First-principles data

Calculations on cyclo[CH(SiH2)CHCHCHCH]* → cyclo[CH(SiH)CHCHCHCH]* + H* on C54-type TiSi2(111) with Si termination with optB88-vdW//rev-vdW-DF2 (remark: the same calculation in rev-vdW-DF2 missed its lab check) yield an activation barrier from the adsorbed reactant of 0.29 eV. With rev-vdW-DF2//r²SCAN+rVV10, we obtain for the reaction BH3(g) → BH2* + H* (dissociative adsorption) at the two atoms of one dimer (bare Ge and bare Ge) on Cl/Ge(001)-(2×1), Cl-covered everywhere but the reaction site (A = 2.56 nm² per surface cell) (remark: not checked against measurements; other bonds change too) a reaction energy (from the separated reactants to the product) of -1.34 eV. With ωB97M(2)//PBE0-D3(BJ), we obtain for the gas-phase reaction Nb(NMe2)5 → Nb(NMe2)4 + NMe2 (remark: not checked against measurements) a bond dissociation enthalpy at 298 K of 232.8 kJ/mol. With HSE06, we obtain for As on Si's site next to interstitial F in alpha-quartz SiO2 in P3221 (charge -1, spin 1/2, about C1 symmetry, nucleus: As with 4 O at 1.77 to 1.86 Å and 1 F at 1.84 Å, part of the defect and with the most spin) (remark: this charge is never the stable one; the isotropic part lacks core polarization; in a test radical the isotropic part was over 25% off the all-electron value) an isotropic ⁷⁵As hyperfine coupling a of 4839 MHz and an axial ⁷⁵As hyperfine coupling b (A∥ = a + 2b) of 97.5 MHz.